Crystal, Symmetry, Theory, Result
Mn5Ga2Al, I4/mmm, DFT-r2SCAN, magnetic moment 0.0 μB per atom
LaAsS, Pnma, r²SCAN+rVV10, volume 24 Å³ per atom